Calculated properties

## rhombohedral Li<sub>3</sub>SrNiP<sub>2</sub> [R3m]
DFT (r2SCAN) results
cell volume per atom: 16 Å3/atom

## Li<sub>3</sub>OBr antiperovskite
r²SCAN+D4 results
theoretical bandgap energy: 5.2 eV

## rhombohedral HgMo<sub>6</sub>S<sub>8</sub> [R-3]
DFT (r2SCAN) results
density: 6.12 g cm⁻³
E<sub>compound</sub> − E<sub>competing</sub> phases: 38 meV atom⁻¹
cohesive energy of the solid: 4.59 eV atom⁻¹
Fermi-level density of states: 0.54 per eV per atom

## orthorhombic Gd<sub>3</sub>Co<sub>7</sub>Ni<sub>2</sub>B<sub>6</sub> [Cmmm]
DFT (r2SCAN) results
remark: the magnetic order is undecided
net magnetization: 1.1 μ_B/atom